DFT results

Formula; Symmetry; Theory; MgHfIrIn–MgHfIrGa mixing energy (F-43m endmembers as reference) [meV per atom]
Mg3Hf3Ir3In2Ga; Imm2; r²SCAN+rVV10; 2.600